Calculated properties

| compound | symmetry | system | functional | remark | separation of the gallium–nitrogen neighbours most extended by the load at 20.3% applied tensile strain [Å] | separation of the gallium–nitrogen neighbours most extended by the load at 21.6% applied tensile strain [Å] |
|---|---|---|---|---|---|---|
| GaAs | F4̄3m | ordered substitutional alloy with N occupying 1/8 of the As sites, F4̄3m Ga₈As₇N cell, zero net charge, [111] tensile loading, transverse and shear stresses relaxed | r²SCAN | the structure may change to another form before the highest stress | 4.243 | 4.297 |